Computed values

* Mg2In2O5 (P63/mmc): PBE electron effective mass 0.24 m_e
* ordered Hf0.75Zr0.25S2 (P-4m2, no. 115): PBE (remark: doubtful) electron effective mass 0.50 m_e
* TiGeC2 (P63mc, no. 186): PBE (remark: doubtful) electron effective mass 0.56 m_e
* CsGeI2Br (Pmmm, no. 47), (001) plane strained biaxially by +2%: PBEsol (remark: doubtful) electron effective mass 0.20 m_e
* alpha-MoNa2O4, uniaxial strain ∥ [001]: -1%: r²SCAN (remark: doubtful) electron effective mass 4.92 m_e
* Mg2Cl3Br (P3m1): PBE+D3(BJ) electron effective mass 0.36 m_e
* Mo2K3O7I (P63/mmc, no. 194), same cell size and shape as K3Mo2O7Br: TPSS (remark: doubtful) electron effective mass 4.03 m_e
* BiNaO2 (R-3m, no. 166): PBE electron effective mass 0.34 m_e
* LaScAl2O6 (P4/mmm), on the lattice of LaYAl2O6: LDA electron effective mass 0.75 m_e
* Hf3Ag2La2O10 (I4/mmm, no. 139): LDA electron effective mass 0.61 m_e
* TiLa2O5 (Pnma, no. 62), (001) plane strained biaxially by +1%: r²SCAN electron effective mass 2.23 m_e
* ZnSiO3 (Ibam): LDA electron effective mass 0.52 m_e
* ordered Sc0.5In0.5N (R-3m, no. 166): PBE electron effective mass 0.42 m_e
* chalcopyrite MgGeP2, same cell size and shape as MgSiP2: LDA electron effective mass 0.35 m_e
* KNaCl2 (P-3m1), +0.75% biaxial strain in the (0001) plane: LDA electron effective mass 0.40 m_e
* In2GaAlO6 (R3), -2.25% uniaxial strain along [1-100], other dimensions held: PBEsol electron effective mass 0.24 m_e